Simulation summary

Task: estimate the PBEsol result for NbRu (space group P4/mmm) (-0.5% uniaxial strain along [110]) (remark: without LO-TO splitting).
Answer: maximum zone-center phonon frequency (no LO-TO splitting) 162 cm-1

Task: estimate the PBEsol+D3 result for CdHgS2 (space group Pmn21) (remark: without LO-TO splitting).
Answer: maximum zone-center phonon frequency (no LO-TO splitting) 310 cm-1

Q: What does PET-OMat-S (machine-learned potential) give for FeCoPt (space group P3m1) (remark: without LO-TO splitting)?
A: The maximum zone-center phonon frequency (no LO-TO splitting) is 255 cm-1.

Task: estimate the SevenNet-0 (machine-learned potential) result for Mo5B6 (space group Cmmm) (remark: without LO-TO splitting).
Answer: maximum zone-center phonon frequency (no LO-TO splitting) 726 cm-1

Q: What does MACE-MPA-0 (machine-learned potential) give for AgTiCo6C2 (space group P4/mmm) (remark: without LO-TO splitting)?
A: The maximum zone-center phonon frequency (no LO-TO splitting) is 610 cm-1.

Task: estimate the PBE+D3(BJ) result for Mg2ZnCl6 (space group C2/m) (-1% biaxial strain in the (100) plane) (remark: without LO-TO splitting).
Answer: maximum zone-center phonon frequency (no LO-TO splitting) 330 cm-1

Q: What does PBEsol give for ZrSiC2 (space group P63mc) (remark: without LO-TO splitting)?
A: The maximum zone-center phonon frequency (no LO-TO splitting) is 797 cm-1.

Task: estimate the PBE result for MgZnCl4 (space group Cmmm) (remark: without LO-TO splitting).
Answer: maximum zone-center phonon frequency (no LO-TO splitting) 318 cm-1

Q: What does PET-OMAD-S (machine-learned potential) give for AlB2-type HfB2 (at 12 GPa) (remark: without LO-TO splitting)?
A: The maximum zone-center phonon frequency (no LO-TO splitting) is 819 cm-1.

Q: What does PET-OMat-S (machine-learned potential) give for Hf2VMoN4 (space group P4mm) (remark: not the ground state; without LO-TO splitting)?
A: The maximum zone-center phonon frequency (no LO-TO splitting) is 643 cm-1.

Task: estimate the SevenNet-0 (machine-learned potential) result for SmPd2Al2 (space group I4/mmm) (remark: doubtful: it relaxed to a cell whose proportions differ from the given one's by over 8%; without LO-TO splitting).
Answer: maximum zone-center phonon frequency (no LO-TO splitting) 343 cm-1

Task: estimate the PBEsol result for Cd2ZnS2Se (space group I-4m2) (+0.5% biaxial strain in the (001) plane) (remark: without LO-TO splitting).
Answer: maximum zone-center phonon frequency (no LO-TO splitting) 291 cm-1

Task: estimate the CHGNet 0.3.0 (machine-learned potential) result for a sheet of GaS (-1.5% biaxial strain in its plane) (remark: without LO-TO splitting).
Answer: maximum zone-center phonon frequency (no LO-TO splitting) 251 cm-1

Q: What does EAM (force field) give for FePtAuNi (space group Pmmm) (remark: not the ground state; without LO-TO splitting)?
A: The maximum zone-center phonon frequency (no LO-TO splitting) is 221 cm-1.

Task: estimate the PBE result for Mg3ZnO4 (space group P4/mmm) (-3.6% uniaxial strain along [001]) (remark: without LO-TO splitting).
Answer: maximum zone-center phonon frequency (no LO-TO splitting) 639 cm-1

Task: estimate the PBEsol result for BaCaMg4As4 (space group P2/m) (-1.6% biaxial strain in the (001) plane) (remark: without LO-TO splitting).
Answer: maximum zone-center phonon frequency (no LO-TO splitting) 310 cm-1

Q: What does MACE-MPA-0 (machine-learned potential) give for CaZnO2 (space group P-6m2) (remark: without LO-TO splitting)?
A: The maximum zone-center phonon frequency (no LO-TO splitting) is 484 cm-1.

Q: What does MACE-MPA-0 (machine-learned potential) give for AuSbO2 (space group P3m1) (remark: without LO-TO splitting)?
A: The maximum zone-center phonon frequency (no LO-TO splitting) is 479 cm-1.

Task: estimate the PET-OMat-S (machine-learned potential) result for Ti2TaRu3Ge3 (space group Amm2) (remark: without LO-TO splitting).
Answer: maximum zone-center phonon frequency (no LO-TO splitting) 308 cm-1

Q: What does LDA give for Al2PAs (space group P3m1) (-2% biaxial strain in the (0001) plane) (remark: without LO-TO splitting)?
A: The maximum zone-center phonon frequency (no LO-TO splitting) is 475 cm-1.

Task: estimate the MACE-MPA-0 (machine-learned potential) result for ZrIn3N4 (space group Pm-3m) (remark: without LO-TO splitting).
Answer: maximum zone-center phonon frequency (no LO-TO splitting) 387 cm-1

Q: What does RPBE give for InGaSe2 (space group P4/mmm) (remark: without LO-TO splitting)?
A: The maximum zone-center phonon frequency (no LO-TO splitting) is 135 cm-1.

Task: estimate the MACE-MPA-0+D3(BJ) (machine-learned potential) result for cubic LaAlO3 (space group Pm-3m) (remark: without LO-TO splitting).
Answer: maximum zone-center phonon frequency (no LO-TO splitting) 648 cm-1

Q: What does PET-OMat-S (machine-learned potential) give for HfRuN2 (space group P4/mmm) (remark: without LO-TO splitting)?
A: The maximum zone-center phonon frequency (no LO-TO splitting) is 492 cm-1.